DFT results

Formula  Space group  Method  Result
FeAlCr2O6  R3  r²SCAN+U  crystal density 4.93 g/cm3; ΔE vs. competing phases 21 meV per atom
Al$_{2}$Zn$_{2}$HgNb$_{2}$Si$_{2}$  P$\bar{1}$  r2SCAN  crystal density 6.94 g/cm3; ΔE vs. competing phases 113 meV per atom; cohesive energy 3.89 eV atom⁻¹; DOS at the Fermi level 0.32 per eV per atom
GaZrAg$_{2}$  Pmma  r2SCAN  crystal density 8.55 g/cm3; ΔE vs. competing phases 29 meV per atom; cohesive energy 3.90 eV atom⁻¹; DOS at the Fermi level 0.41 per eV per atom
TiY$_{10}$B$_{16}$O$_{3}$  P$\bar{3}$m1  r2SCAN  crystal density 5.31 g/cm3; ΔE vs. competing phases 50 meV per atom; cohesive energy 6.26 eV atom⁻¹; DOS at the Fermi level 0.29 per eV per atom
VLa$_{2}$O$_{5}$  P2$_{1}$/c  r²SCAN+U  crystal density 5.51 g/cm3; ΔE vs. competing phases 29 meV per atom
Ta$_{4}$Si$_{3}$  Pnma  r2SCAN  crystal density 12.31 g/cm3; ΔE vs. competing phases 91 meV per atom; cohesive energy 7.09 eV atom⁻¹; DOS at the Fermi level 0.52 per eV per atom
ZrGaAuO$_{4}$  P$\bar{1}$  r2SCAN  crystal density 7.75 g/cm3; ΔE vs. competing phases 88 meV per atom; cohesive energy 5.61 eV atom⁻¹
ZrGa$_{2}$NiN$_{4}$  P$\bar{3}$m1  r2SCAN  crystal density 5.70 g/cm3; ΔE vs. competing phases 269 meV per atom; cohesive energy 4.98 eV atom⁻¹; DOS at the Fermi level 0.18 per eV per atom